Simulation summary

r2SCAN+U predicts that K3CoO4 (I-42m) has a theoretical direct gap E_g^dir of 1.39 eV.
r2SCAN predicts that BaTh3Cu2Ge4 (R-3m) has a net magnetization of 0.00 Bohr magnetons per atom.
r2SCAN gives the (1 1 2) face of ThCr2Si2-type BaPd2As2 (I4/mmm) a specific surface energy of 0.56 J m⁻².
r2SCAN gives ZrSn2O6 (P4_2/mnm) a shallow-donor binding energy in the hydrogenic effective-mass approximation of 25.24 meV, an effective donor Bohr radius a_D of 18.0 Å and a static dielectric constant for point-charge screening of 15.7.
r2SCAN predicts that Sc3NiC4 (Immm) has a mean atomic volume of 11.1 Å³ per atom.
r2SCAN+rVV10 gives LiGaI2 (P2_1/m) an E_form of -0.82 eV atom⁻¹.
r2SCAN gives TlInAs4P10 (Pnma) an E_form of -0.06 eV atom⁻¹.
PBE gives BaIr2Al2 (P4/nmm) a mean atomic volume of 20.4 Å³ per atom.